Simulation summary

intermetallic Ti2Al3, (100)-oriented slab, ~8 Å thick ({110} of the parent cubic lattice), outermost Al replaced by Si by DFT (PBEsol) -> mean distance to the nearest neighbour 2.612 Å, height between the outermost atoms 6.693 Å, distance from a replaced site to the nearest atom of the rest of the film 2.519 Å
intermetallic In9GaSn2 [Pmmm, No. 47] by DFT-LDA (remark: doubtful: it includes the strain energy of another functional's geometry) -> energy of formation 0.01 eV per atom
NiAu2Zn2 [C2/m] by vdW-DF2 -> density of states within about 0.2 eV of the Fermi level 0.414 states/eV per atom
Cs2NaVI6 (cesium sodium vanadium iodide) [P-3m1, No. 164], neutral interstitial cesium, supercell of 30 atoms by WC -> density of states within about 0.4 eV of the Fermi level 0.388 states/eV per atom, spin polarisation near the Fermi level 99.31 %, net spin moment of the cell 7.001 μB, largest spin moment on one atom 2.326 μB
KHS [Cmcm] by DFT (PBEsol) -> volume 21.9 Å³ per atom
roquesite (copper indium disulfide) by r2SCAN meta-GGA -> lattice constant a 5.523 Å, lattice constant c 11.12 Å [experiment: a = 5.523, c = 11.12 Å]
PbZnTe2 (lead zinc telluride) [R3m, No. 160] by DFT-LDA -> calculated smallest direct gap 0.914 eV
Ti3Ta4SiC4 [P3m1, No. 156] by optPBE-vdW -> density of states within about 0.4 eV of the Fermi level 0.494 states/eV per atom
Nb3SiN [Cmcm, No. 63] by optB88-vdW -> density of states within about 0.2 eV of the Fermi level 0.448 states/eV per atom
LuGaO3 (lutetium gallium oxide) [R-3c, No. 167] by DFT (PBEsol) -> volume 10.7 Å³ per atom
intermetallic MnFe3PtPd, (110)-oriented slab, ca. 8 Å thick, in the ordered crystal's own setting, outermost Mn sites occupied by Ni by HSE06 hybrid DFT -> calculated band gap 0.00 eV
intermetallic Ti2Pt2Pd [P4/mbm, No. 127] by EAM (force field) -> elastic constant C44 43.17 GPa, Poisson's ratio (Hill average) 0.423